Computed values

TaMo3Se6Te2 in P3m1, Bi substituting for Se (site 1 of 6), 1 in 18 by hybrid DFT (HSE06) (remark: doubtful: the run may have ended in a false, metastable or unconverged electronic or spin state) => net spin moment of the cell 1.075 μB, largest spin moment on one atom 0.141 μB
Ca2CoWO6 (calcium cobalt tungsten oxide) in Fm-3m by HSE03 (remark: doubtful: the run may have ended in a false, metastable or unconverged electronic or spin state) => magnetic moment 0.1 μB per atom
ordered PbSe0.5Te0.5 (101) in I41/amd, 11.2 Å film by DFT (r2SCAN) => surface energy 0.2 J/m²
intermetallic NbFeCo4 in F-43m, neutral V(Co), 24-atom cell by OFR2 => density of states within about 0.4 eV of the Fermi level 1.163 states/eV per atom, spin polarisation near the Fermi level -58.86 %, net spin moment of the cell 27.45 μB, largest spin moment on one atom 2.699 μB
Nb5Ge2Sb in I4/mcm, neutral V(Nb) (4-fold site), 32-atom cell by r2SCAN+SOC => density of states within about 0.4 eV of the Fermi level 0.485 states/eV per atom
CrMoPt2Pd2 in Pmm2 by MS1 => calculated band gap 0.0 eV
intermetallic Sr4CuPd3 in Pm by DFT (PBEsol) => mean distance from Cu to its 3 nearest neighbours 2.462 Å, mean distance from Pd to its 3 nearest neighbours 2.570 Å
2H-WSe2, Ir(W), 1 in 8 by HSE06+D3(BJ) => calculated widest gap near the Fermi level 0.356 eV, calculated gap between filled and empty levels 0.000 eV; vs observed: undoped WSe2 (P63/mmc): band gap = 1.2 eV (indirect)
BiInO3 (bismuth indium oxide) in Pnma, Tl(In), 12.5% Tl by DFT-LDA => calculated widest gap near the Fermi level 1.916 eV, calculated gap between filled and empty levels 1.916 eV
Ti4CuNi7Al4 in P-43m by DFT (r2SCAN) (remark: doubtful) => energy of mixing from TiCu2Al and TiNi2Al in the Fm-3m structure 2.084 meV/atom
Pd2Ge in P31m, Li substituting for Pd (11-fold site), 1 in 18 by DFT (PBEsol) => substitution energy -0.3 eV
ordered Zr0.75Ti0.25Se in Fdd2 by DFT (PBEsol) (remark: doubtful: the cells may differ in a second way, such as a distortion that only some of them made, so their differences needn't come from the stated change) => energy of mixing from TiSe and ZrSe in the Pnma structure 24.95 meV/atom
CsIO3 in R3m, Si substituting for I, under -1.6% of biaxial strain in the (0001) plane, 25% Si by TPSS => net spin moment of the cell 1 μB, largest spin moment on one atom 0.132 μB
intermetallic Pd5Zn6 in C2/m by r2SCAN+D3(BJ) => calculated band gap 0.0 eV
MgCuAgI4 (magnesium copper silver iodide) in I-4 by DFT (r2SCAN) => hole mass (harmonic mean over directions) 0.945 m_e, shear modulus (Hill average) 7.58 GPa, Young's modulus (Hill average) 19.78 GPa, energy of mixing from MgCu2I4 and MgAg2I4 in the I-42m structure -0.366 meV/atom, Poisson's ratio (Hill average) 0.305, longitudinal speed of sound in a polycrystal 2.387 km/s
Hf3Zr2TiN6 (hafnium zirconium titanium nitride) in P-3m1 by hybrid DFT (HSE06) => density of states within about 0.4 eV of the Fermi level 0.270 states/eV per atom
InGa5Se5S in Cm, sheet, 1 layer by rVV10 => electron effective mass 0.16 electron masses
TiPd in P21/m, (010) surface, 11.3 Å film by DFT (PBEsol) => density of states within about 0.2 eV of the Fermi level 1.359 states/eV per atom
BaNbRhO6 (barium niobium rhodium oxide) in P312, (11-20) face, 7.9 Å film by hybrid DFT (HSE06) => electron affinity 5.3 eV
PtPdTe2Se2 (010) in P21/c, 13.0 Å film by DFT (r2SCAN) => surface energy 0.3 J/m²
intermetallic Zr4FeCu3 in P4/mmm by PET-OMat-S (machine-learned potential) => shear modulus (Hill average) 29.99 GPa, Young's modulus (Hill average) 82.83 GPa, elastic constant C11 144.3 GPa, elastic constant C12 97.95 GPa, elastic constant C13 103.7 GPa, elastic constant C33 144.7 GPa
intermetallic Ti4TaRu3Cu2 (11-20) in R3m, 6.5 Å film by PET-OMAD-S (machine-learned potential) => surface energy 2.0 J/m²
intermetallic Pt4Ni in C2/m by DFT (PBEsol) => lattice constant a 4.734 Å, lattice constant b 2.728 Å, lattice constant c 11.15 Å, density 19.54 g/cm³, mean distance to the nearest neighbour 2.632 Å, mean distance from Pt to its 12 nearest neighbours 2.741 Å
Hf4TaN4 (hafnium tantalum nitride) in I4/m, (001) face, 6.8 Å film by hybrid DFT (HSE06) (remark: doubtful: it includes the strain energy of another functional's geometry) => surface energy 1.8 J/m²